Calculated properties

[r2SCAN+U] Fe1 K1 Na3 O5 (space group P-1) (remark: the crystal is unstable): energy cost of O2 loss = -1.67 eV per molecule
[r2SCAN meta-GGA] Fe1 O4 Ra2 (space group C2/m) (remark: the crystal is unstable): energy cost of O2 loss = 4.10 eV per molecule
[r2SCAN meta-GGA] orthorhombic perovskite SrPbO3: energy cost of O2 loss = 1.86 eV per molecule, mass of O2 liberated in step 1 per unit mass of starting material = 2.3 %
[r2SCAN meta-GGA] KBa2OsO6 (space group P21/c) (remark: the crystal is unstable): energy cost of O2 loss = 3.12 eV per molecule